- chromium nitride (CrN) (P-6m2), (11-20) facet, film thickness 5.4 Å: r²SCAN+rVV10 (remark: doubtful: it includes the strain energy of another functional's geometry) surface energy 3.05 J/m2
- Ta2W2GeSi7 (Cm), substitutional arsenic on the germanium site (As_Ge), 1 of 4 replaced: DFT-r2SCAN substitution energy -0.24 eV
- WMo2S6 (Cm), freestanding sheet, layer number N = 1: PBE+D3(BJ) electron affinity 4.10 eV
- W2MoS3Se3, freestanding sheet: GFN1-xTB (tight binding) calculated band gap 1.86 eV
- iron(III) bromide (FeBr3) (R-3), neutral native bromine interstitial (Br_i), 32 atoms per supercell: TPSS (remark: doubtful) net spin moment of the cell 0.110 μB, largest spin moment on one atom 3.659 μB
- MgGeCS (Pmm2): PBE+D3 (remark: doubtful) hole mass (harmonic mean over directions) 0.782 m_e
- 2H-WTe2 (P63/mmc): rev-vdW-DF2 energy of formation -0.04 eV/atom; vs experimental value: WTe2 (Pmn21): formation enthalpy = -38 kJ/mol (single crystal, 298.15 K, fluorine combustion calorimetry)
- Al3InGa2As6 (P1): DFT-r2SCAN hole mass (harmonic mean over directions) 0.217 m_e
- Sc2Ge2SeS4 (P3m1): SCAN mean electron mass 0.39 m_e
- NaSi2N3 (Cmc2_1): DFT-r2SCAN calculated widest gap near the Fermi level 4.995 eV, calculated gap between filled and empty levels 4.995 eV
- Cs2PtCl3F3 (Fmm2): PET-MAD-S 1.6 (machine-learned potential) (remark: doubtful: the cell and its end members may not have kept one structure) energy of mixing from Cs2PtF6 and Cs2PtCl6 in the Fm-3m structure 29.38 meV/atom
- orthorhombic nickel germanide (001), film thickness 8.8 Å: DFT-PBE surface energy 1.37 J/m2
- ScAlN2 (110) (P4/mmm), film thickness 4.3 Å: SCAN calculated smallest direct gap 1.401 eV
- CsRbSiBrI5 (Imm2): DFT-PBEsol energy of formation -1.09 eV/atom
- InGaN2 (P3m1), (11-20) surface, 5.0 Å film: PBE+D3(BJ) electron affinity 4.46 eV
- Mg3H2Cl4 (I4/mmm): DFT-PBEsol static permittivity 8.9
- cadmium sulfide (CdS) (P6_3mc), substitutional chlorine on the sulfur site (Cl_S) (site 2 of 4), 1 of 24 replaced: DFT-PBE lattice constant a 4.210 Å, lattice constant c 27.50 Å, mean distance from the doped site to its 4 nearest neighbours 2.818 Å, change in volume per atom 1.354 %
- Mg3ZnS4 (P4/mmm), (110) surface, 7.6 Å film: DFT (LDA) surface energy 0.55 J/m2
- neighborite (sodium magnesium fluoride), (001) facet, film thickness 10.7 Å: r²SCAN+rVV10 ionization energy 8.42 eV
- NaLiCr2F8 (Immm), Co substituting for Cr, 1 in 6: DFT-r2SCAN (remark: doubtful: the moment doesn't fit the electron count, so bands are partly filled on this k-mesh) net spin moment of the cell 18.38 μB, largest spin moment on one atom 2.918 μB
- chalcopyrite silver gallium sulfide (110) (I-42d), film thickness 4.1 Å: DFT-PBE ionization energy 6.33 eV
- NaBiS2 (Fdd2), (100) surface, 8.1 Å film: HSE03 electron affinity 2.95 eV
- Al10As2Sb3P5 (Pm): DFT-PBEsol mean electron mass 0.28 m_e
- KO3Cl phase II (R3m): DFT (LDA) mean electron mass 0.95 m_e
- Cd4HgTeSe4 (Cm): Stillinger-Weber (force field) shear modulus (Hill average) 25.54 GPa, Young's modulus (Hill average) 65.55 GPa, highest zone-centre vibration of the computed cell 248.4 cm⁻¹, energy of mixing from Cd4HgTe5 and Cd4HgSe5 in the Imm2 structure 14.72 meV/atom, Poisson's ratio (Hill average) 0.283, longitudinal speed of sound in a polycrystal 3.669 km/s
- beta-silicon nitride (P6_3/m), neutral lithium interstitial defect (Li_i), 28-atom supercell, N-rich conditions: DFT-PBE defect formation energy 2.22 eV
- SnGe3Se4 (P21/m), sheet, 2 layers: DFT-HSE06 electron affinity 3.57 eV
- anatase-type SnO2 (I41/amd), (100) surface, 6.0 Å film: HSE06@PBE calculated smallest direct gap 3.043 eV; vs experimental value: bulk SnO2 (P42/mnm): band gap = 3.6 eV (bulk)
- ilmenite potassium metaantimonate (11-20), film thickness 8.2 Å: DFT-r2SCAN (remark: doubtful: it includes the strain energy of another functional's geometry) surface energy 0.77 J/m2
- zinc-blende GaAs (F-43m), neutral Ga vacancy, 54-atom cell: DFT-PBE mean outward shift of the defect site's first shell of neighbours -0.202 Å, largest shift of a host atom 0.202 Å
- Be2YNbSi2 (P-3m1), neutral beryllium vacancy (V_Be), 24 atoms per supercell: RPBE density of states within about 0.4 eV of the Fermi level 0.283 states/eV per atom
- HfZrV2S8, freestanding sheet: r²SCAN+rVV10 work function 6.17 eV